{"compound": "NbMoSeTe₃", "space_group": "P3m1", "system": "Mo(Se)× center, 24-atom cell, μi = μi(pure element)", "method": "DFT (PBEsol)", "remark": "doubtful: it includes the strain energy of another functional's geometry", "energy of formation [eV]": 4.48}
{"compound": "Sn2Ge3C", "space_group": "P3m1", "method": "MACE-MPA-0 (machine-learned potential)", "ΔHf [eV per atom]": 0.38}